r2SCAN+D3(BJ) run on ordered Ge0.5Si0.5O2 (space group P-42_1m, tetragonal), (001) slab, 11.2 Å thick finished: electron affinity (EA) = 5.03 eV
sX-LDA run on InCsBr2 (space group C2/c, monoclinic), (001) slab, 16.7 Å thick finished: electron affinity (EA) = 2.30 eV